First-principles data

[DFT-LDA] B6C (R-3m), Ga substituting for B (next to 1 C), 1 in 48: mean density of states in a window of roughly ±0.4 eV centred on EF = 0.145 states/eV per atom